Formula	System	Functional	Remark	Defect-induced initial-state N 1s CLS of a single atom at 2.8 Å from the centre of the defect [eV]	Initial-state N 1s CLS due to the defect, average of 2 atoms at r = 2.9 Å from the defect center, the 3rd highest of 3 sets at that distance [eV]	Defect-induced initial-state N 1s binding-energy shift for one atom 2.9 Å from the defect center (2nd highest value among 3 site types at that distance) [eV]	Defect-induced N 1s BE shift without final-state effects (one atom 2.9 Å from the defect center, maximum signed value of the 3 site types there) [eV]	Defect-induced initial-state N 1s CLS of a single atom at 3.0 Å from the centre of the defect [eV]	Defect-induced initial-state Si 2p CLS of a single atom at 3.0 Å from the centre of the defect [eV]
Si₃N₄/Al₀.₂₅Ga₀.₇₅N structure with polar interfaces	N dangling bond (backed by two Si and one Ga) (charge +1; 1.4 Å into the amorphous Si3N4 from the interface at the metal face (0001) of Al0.25Ga0.75N; nearest its centre are N at 0.0 Å, N at 1.5 Å and Si at 1.9 Å) in a stack	PBEsol on HSE06 geometries	atoms' shifts narrowly missed their lab check; one small model of the interface	0.68	0.31	0.35	0.44	0.43	1.16